Calculated properties

[r²SCAN shifted to the HSE06 gap] CaNpTcO6 in P-31c: long-wavelength refractive index = 2.31, optical permittivity ε_opt = 5.32, n at 589 nm = 2.52, long-wavelength birefringence = 0.435, Δn at 589 nm = 0.628, direct-transition absorption onset at α = 1 × 10⁴ cm⁻¹ = 2.46 eV
[r²SCAN+rVV10 shifted to the HSE06 gap] Sr4SeS3 in C2/m: long-wavelength refractive index = 2.10, optical permittivity ε_opt = 4.42, n at 589 nm = 2.19, long-wavelength birefringence = 0.001, Δn at 589 nm = 0.001, Abbe number = 17
[r²SCAN shifted to the HSE06 gap] MgHgS2 in Cm: long-wavelength refractive index = 2.33, optical permittivity ε_opt = 5.42, n at 589 nm = 2.63, long-wavelength birefringence = 0.031, Δn at 589 nm = 0.170, direct-transition absorption onset at α = 1 × 10⁴ cm⁻¹ = 2.07 eV
[r²SCAN+rVV10 shifted to the HSE06 gap] Tl2ThCl6 in P21/c: long-wavelength refractive index = 1.89, optical permittivity ε_opt = 3.57, n at 589 nm = 1.93, long-wavelength birefringence = 0.011, Δn at 589 nm = 0.013, Abbe number = 29